At the r²SCAN+rVV10 level, a free-standing (010) film of 6 cation layers cut from polar orthorhombic (Pca21) ZrO2 (polar axis c, with 2 HF taken up on each face per 27 Å² cell) (remark: not checked against measurements; sensitive to the arrangement of H) shows a size of the vacuum-level shift from one face to the other of 0.00 eV. At the PBEsol on r²SCAN+rVV10 geometries level, an antipolar Pbca HfO2 (100) slab in vacuum (6 cation layers) (-3% biaxially strained bare slab, indexed to a 10.0 × 5.2 × 5.0 Å cell) (remark: not checked against measurements; it may have no barrier to the lower form; only metastable) shows a size of the vacuum-level shift from one face to the other of 0.04 eV. According to r²SCAN on r²SCAN+rVV10 geometries, a Pbcn Hf0.5Zr0.5O2 (110) slab in vacuum (4 cation layers) (indices defined for lattice constants 5.0, 5.7, 5.2 Å, hafnium and zirconium occupying alternate planes, double-sided adsorption with 3 H2O per side in a 39 Å² cell) (remark: not checked against measurements; it may have no barrier to the lower form; some molecules are loosely bound and turn easily; sensitive to the arrangement of H; only metastable) has a size of the vacuum-level shift from one face to the other of 0.56 eV.